4H-SiC, O-on-C substitution, on the quasi-cubic site of C, net spin 1 μB at charge +1 and 0 μB at charge 0, in a metastable form at charge +1 by DFT-r2SCAN (remark: this method missed its lab check) => (+/0) thermodynamic transition level above the valence band edge 1.95 eV, (+/0) thermodynamic transition level below the conduction band edge 0.65 eV
monoclinic HfO$_{2}$ (space group P2$_{1}$/c, no. 14), Si-on-O substitution, on the 4e site with 3 Hf + 1 O neighbours at a mean 2.19 Å by G0W0 from r2SCAN + r2SCAN relaxation energies (remark: a charge may not be stable; the host's gap may be too narrow; the carriers probably lie mostly on the host's atoms; not converged with the cell's size; not checked against measurements) => (2-/3-) thermodynamic transition level above the valence band edge 5.67 eV, (3-/4-) thermodynamic transition level above the valence band edge 5.83 eV
h-BN (space group P6$_{3}$/mmc, no. 194), P-on-N substitution by r2SCAN+rVV10 with HSE06 band edges + a polaron self-interaction correction (remark: may be too deep; the host's gap may be too narrow) => (+/0) thermodynamic transition level above the valence band edge 0.70 eV, (+/0) thermodynamic transition level below the conduction band edge 4.81 eV
substitutional N at the S site in a freestanding 2H-MoS$_{2}$ monolayer under a tensile biaxial strain of 2% by DFT-HSE06 (remark: such values missed their lab check) => (+/0) thermodynamic transition level above the valence band edge -0.05 eV, (+/0) thermodynamic transition level below the conduction band edge 1.80 eV, (+1/0) charge transition level relative to the vacuum level -6.33 eV, (0/-) thermodynamic transition level above the valence band edge 1.01 eV, (0/-) thermodynamic transition level below the conduction band edge 0.74 eV, (0/-1) charge transition level relative to the vacuum level -5.27 eV
α-Si$_{3}$N$_{4}$, P-on-N substitution, on the 6c site with 3 Si neighbours at a mean 1.73 Å by G0W0 from r2SCAN + r2SCAN relaxation energies (remark: the host's gap may be too narrow; not converged with the cell's size; not checked against measurements) => (2+/+) thermodynamic transition level above the valence band edge 0.81 eV, (+/0) thermodynamic transition level above the valence band edge 1.20 eV, (0/2-) thermodynamic transition level above the valence band edge 5.44 eV
ZnInGaO$_{4}$ (space group R3m, no. 160), B-on-O substitution, on the 3a site with 3 Ga neighbours at a mean 1.91 Å by DD-RSH-CAM (remark: a lower state may be missing; an unsure finite-size correction; the host's gap may be too wide) => (5+/3+) thermodynamic transition level above the valence band edge 2.41 eV, (5+/3+) thermodynamic transition level below the conduction band edge 2.06 eV
diamond cubic Si (space group Fd-3m), interstitial Ge, net spin 1 μB at charge +1 and 0 μB at charge 0, in a metastable form at charge 0 by DFT-r2SCAN (remark: one charge is never the lowest (negative U); this method missed its lab check) => (+/0) thermodynamic transition level above the valence band edge 0.57 eV, (+/0) thermodynamic transition level below the conduction band edge 0.20 eV
Nb on Mo's site in free-standing monolayer 2H-MoSe2 by r2SCAN+rVV10 with spin–orbit coupling (remark: such values missed their lab check) => (0/-) thermodynamic transition level above the valence band edge 0.39 eV, (0/-) thermodynamic transition level below the conduction band edge 1.07 eV, (0/-1) charge transition level relative to the vacuum level -5.09 eV
ordered Hf$_{0.5}$Zr$_{0.5}$O$_{2}$ (space group Cmmm, no. 65), Ta-on-Zr substitution by DFT-HSE06 (remark: spin-orbit coupling matters here, and is left out; less sure for a partly filled d or f shell; the host's gap may be too narrow; this method missed its lab check) => (+/0) thermodynamic transition level above the valence band edge 4.51 eV, (+/0) thermodynamic transition level below the conduction band edge 0.80 eV
Sn substitutional at the Se site of freestanding single-layer 2H-WSe$_{2}$ by r2SCAN+rVV10 with spin–orbit coupling (remark: such values missed their lab check) => (+/0) thermodynamic transition level above the valence band edge -0.19 eV, (+/0) thermodynamic transition level below the conduction band edge 1.61 eV, (+1/0) charge transition level relative to the vacuum level -5.28 eV, (0/-) thermodynamic transition level above the valence band edge 0.85 eV, (0/-) thermodynamic transition level below the conduction band edge 0.56 eV, (0/-1) charge transition level relative to the vacuum level -4.24 eV